Calculated properties

GGA-PBEsol run on Zr2Co2Al [Immm, #71] finished: volume = 15.5 Å³ per atom
HSE12s run on GaSnBi [Cm] (remark: doubtful: the k-mesh, or the interpolation on it, may be too coarse) finished: volume = 25.7 Å³ per atom
PBE0 run on Nb2Ir2GaSb [I-42d] finished: volume = 18.7 Å³ per atom
r²SCAN run on Hg2SeTe [Pmn21, #31] finished: volume = 32.5 Å³ per atom